First-principles data

Within LAK, ZrTi3Si4O16 in C2 (remark: doubtful: it includes the strain energy of another functional's geometry) is found to have a ΔE$_{mix}$ vs. I41/a ZrSiO$_{4}$ and I41/a TiSiO$_{4}$ of 13.34 meV/atom.